DFT results

compound & symmetry & system & method & remark & result \\
\hline
baddeleyite (ZrO$_2$) & - & $\mathrm{Co_{Zr}}$, at the allowed chemical potentials that minimize its formation energy & r2SCAN with HSE06 band edges & - & formation energy with Fermi level at valence band top (charge +3) 0.35 eV; formation energy with Fermi level at valence band top (charge +2) 0.77 eV; formation energy with Fermi level at valence band top (charge +1) 1.65 eV \\
aragonite-type PbCO$_3$ & - & $\mathrm{Cl_{O}}$, Wyckoff 4c, x = 0.1, y = 0.25, z = 0.59, in the chemical potential limit that most favors the defect & r2SCAN with HSE06 band edges & - & formation energy with Fermi level at valence band top (charge +1) -0.52 eV \\
Ca$_6$Sb$_2$AsP & P2$_1$/c & $\mathrm{La_{Ca}}$, site 4e, (x, y, z) = (0.14, 0.19, 0.44), μ limit with the lowest defect E$_{form}$ & r2SCAN+rVV10 with HSE06 band edges & further charges may be stable & formation energy with Fermi level at valence band top (charge -1) 3.02 eV \\
dreyerite (BiVO$_4$) & - & $\mathrm{Mo_{V}}$, at the allowed chemical potentials that minimize its formation energy & r2SCAN with HSE06 band edges & further charges may be stable & formation energy with Fermi level at valence band top (charge +1) -2.34 eV; formation energy with Fermi level at valence band top (charge 0) 0.75 eV \\
Sr2V2O7 & C2/m & Si on V's site, in the growth that favours it most & r2SCAN with HSE06 band edges & further charges may be stable & formation energy with Fermi level at valence band top (charge 0) 2.32 eV; formation energy with Fermi level at valence band top (charge -1) 4.06 eV \\
sillenite-type Bi$_{12}$SiO$_{20}$ & - & $\mathrm{Pb_{Bi}}$, at the allowed chemical potentials that minimize its formation energy & r2SCAN with HSE06 band edges & further charges may be stable & formation energy with Fermi level at valence band top (charge +1) 0.18 eV \\
BaIn$_2$Se$_4$ & Fddd & $\mathrm{In_{Se}}$, Wyckoff position 32h (0.02, 0.09, 0.75), at the chemical potential limit most favourable to the defect & r2SCAN+rVV10 with HSE06 band edges & further charges may be stable & formation energy with Fermi level at valence band top (charge +3) -1.02 eV; formation energy with Fermi level at valence band top (charge +1) 0.06 eV \\
BaW$_2$TeO$_9$ & P2$_1$ & $\mathrm{Nb_{W}}$, 2a site, fractional coordinates 0.28, 0.52, 0.26, growth limit where the defect forms most readily & r2SCAN with HSE06 band edges & - & formation energy with Fermi level at valence band top (charge 0) 2.00 eV; formation energy with Fermi level at valence band top (charge -1) 3.20 eV \\
Y$_2$Hf$_2$O$_5$Se$_2$ & I4/mmm & $\mathrm{F_{O}}$, 8g site at (0, 0.5, 0.1), under growth conditions most favorable to the defect & r2SCAN with HSE06 band edges & - & formation energy with Fermi level at valence band top (charge +1) -1.05 eV \\
Zn$_2$GaO$_2$N & Cmc2$_1$ & $\mathrm{S_{N}}$, in equilibrium with the host's decomposition products & r2SCAN with HSE06 band edges & further charges may be stable & formation energy with Fermi level at valence band top (charge +1) -1.04 eV; formation energy with Fermi level at valence band top (charge 0) 1.56 eV \\
zeta-Nb$_2$O$_5$ & - & $\mathrm{P_{Nb}}$, at the allowed chemical potentials that minimize its formation energy & r2SCAN with HSE06 band edges & - & formation energy with Fermi level at valence band top (charge +4) -2.41 eV; formation energy with Fermi level at valence band top (charge +3) -0.64 eV; formation energy with Fermi level at valence band top (charge +2) 0.01 eV; formation energy with Fermi level at valence band top (charge 0) 2.96 eV; formation energy with Fermi level at valence band top (charge -1) 7.10 eV; formation energy with Fermi level at valence band top (charge -2) 10.63 eV \\
BaZrO$_3$ & R-3c & vanadium atom occupying a Zr lattice site, at the allowed chemical potentials that minimize its formation energy & r2SCAN with HSE06 band edges & - & formation energy with Fermi level at valence band top (charge +1) -1.80 eV; formation energy with Fermi level at valence band top (charge 0) 0.76 eV; formation energy with Fermi level at valence band top (charge -1) 3.83 eV; formation energy with Fermi level at valence band top (charge -2) 7.72 eV \\
Ta3N5 & Cmcm & Si on N's site, site 8f at 0 0.31 0.07, in equilibrium with the phases into which the crystal would decompose & r2SCAN with HSE06 band edges & - & formation energy with Fermi level at valence band top (charge +3) -0.61 eV \\
Y$_2$MoO$_3$(SeO$_3$)$_3$ & P-1 & $\mathrm{Mo_{Y}}$, 2i site at (0.2, 0.18, 0.17), under the growth conditions most favorable for the defect & r2SCAN with HSE06 band edges & - & formation energy with Fermi level at valence band top (charge +1) 0.54 eV \\
Ti$_3$O$_3$N$_2$ & Cm & $\mathrm{Mn_{Ti}}$, lattice site 2a (0.73 0 0.89), host decomposition products as atomic reservoirs & r2SCAN with HSE06 band edges & further charges may be stable & formation energy with Fermi level at valence band top (charge +3) -1.71 eV; formation energy with Fermi level at valence band top (charge +2) -0.86 eV; formation energy with Fermi level at valence band top (charge +1) -0.19 eV; formation energy with Fermi level at valence band top (charge 0) 1.02 eV \\
Mg$_2$ZnN$_2$ & I4/mmm & $\mathrm{Cr_{Mg}}$, in equilibrium with the host's decomposition products & r2SCAN with HSE06 band edges & further charges may be stable & formation energy with Fermi level at valence band top (charge +4) 0.18 eV \\
BaSm$_2$PtO$_5$ & P4/mbm & $\mathrm{La_{Ba}}$, at the allowed chemical potentials that minimize its formation energy & r2SCAN with HSE06 band edges & further charges may be stable & formation energy with Fermi level at valence band top (charge +1) -0.27 eV; formation energy with Fermi level at valence band top (charge -1) 5.62 eV \\
titanite-type CaAlTaO$_5$ & - & $\mathrm{Mn_{Ta}}$, at the allowed chemical potentials that minimize its formation energy & r2SCAN with HSE06 band edges & - & formation energy with Fermi level at valence band top (charge +1) 1.09 eV \\
Al$_4$CO$_4$ & Cmc2$_1$ & vanadium atom occupying an Al lattice site, 4a site, fractional coordinates 0, 0.4, 0.08, growth limit where the defect forms most readily & r2SCAN with HSE06 band edges & - & formation energy with Fermi level at valence band top (charge +2) -0.56 eV; formation energy with Fermi level at valence band top (charge +1) 0.43 eV \\
AgAuO2 & P21/c & interstitial Ag, in equilibrium with the phases into which the crystal would decompose & r2SCAN with HSE06 band edges & - & formation energy with Fermi level at valence band top (charge +1) -0.03 eV \\
LiNbO3-type ZnTiO$_3$ & R3c & $\mathrm{Nb_{Ti}}$, at the allowed chemical potentials that minimize its formation energy & r2SCAN with HSE06 band edges & further charges may be stable & formation energy with Fermi level at valence band top (charge +1) -3.21 eV \\
tetradymite-type Bi2Te2Se & R-3m & F on Te's site, in the growth that favours it most & r2SCAN+rVV10 with HSE06 band edges & further charges may be stable & formation energy with Fermi level at valence band top (charge -1) 2.18 eV \\
Bi$_6$Ti$_3$TeO$_{18}$ & P1 & $\mathrm{Nb_{Ti}}$, 1a site, fractional coordinates 0.36, 0.04, 0.78, growth limit where the defect forms most readily & r2SCAN with HSE06 band edges & further charges may be stable & formation energy with Fermi level at valence band top (charge +1) -1.95 eV \\
In3AlO6 & R-3 & Al on In's site, in the growth that favours it most & r2SCAN with HSE06 band edges & - & formation energy with Fermi level at valence band top (charge +1) 0.22 eV; formation energy with Fermi level at valence band top (charge 0) 0.97 eV \\
V$_2$O$_3$(SeO$_4$)$_2$ & C2/c & $\mathrm{S_{O}}$, Wyckoff position 8f (0.1, 0.11, 0.62), chemical potentials set by the host's decomposition products & r2SCAN with HSE06 band edges & further charges may be stable & formation energy with Fermi level at valence band top (charge +3) 0.35 eV \\
RbYS$_2$ & R-3m & $\mathrm{Gd_{Y}}$, at the allowed chemical potentials that minimize its formation energy & r2SCAN+rVV10 with HSE06 band edges & - & formation energy with Fermi level at valence band top (charge 0) 0.05 eV \\
LiHo3Ge2O8F2 & C2/c & O on F's site, in the growth that favours it most & r2SCAN with HSE06 band edges & - & formation energy with Fermi level at valence band top (charge +1) 0.08 eV; formation energy with Fermi level at valence band top (charge 0) 1.44 eV; formation energy with Fermi level at valence band top (charge -1) 3.54 eV \\
Ag$_2$GeO$_3$ & P2$_1$2$_1$2$_1$ & $\mathrm{Ga_{Ge}}$, in equilibrium with the host's decomposition products & r2SCAN with HSE06 band edges & further charges may be stable & formation energy with Fermi level at valence band top (charge 0) 1.07 eV \\
CdCN$_2$ & R-3m & $\mathrm{Gd_{Cd}}$, in equilibrium with the host's decomposition products & r2SCAN with HSE06 band edges & - & formation energy with Fermi level at valence band top (charge +1) -1.32 eV; formation energy with Fermi level at valence band top (charge -1) 4.88 eV \\
ThNF & R-3m & O on F's site, in the growth that favours it most & r2SCAN with HSE06 band edges & - & formation energy with Fermi level at valence band top (charge 0) 1.68 eV; formation energy with Fermi level at valence band top (charge -1) 1.73 eV \\
MgZrN$_2$ & I4$_1$/amd & $\mathrm{O_{N}}$, at the allowed chemical potentials that minimize its formation energy & r2SCAN with HSE06 band edges & further charges may be stable & formation energy with Fermi level at valence band top (charge +1) -1.21 eV; formation energy with Fermi level at valence band top (charge 0) 0.38 eV \\
Nb$_2$O$_2$(Se$_2$O$_5$)(SeO$_3$)$_2$ & Pc & $\mathrm{Hf_{Nb}}$, 2a site, fractional coordinates 0.35, 0.49, 0.89, growth limit where the defect forms most readily & r2SCAN with HSE06 band edges & - & formation energy with Fermi level at valence band top (charge 0) 1.74 eV; formation energy with Fermi level at valence band top (charge -1) 2.56 eV \\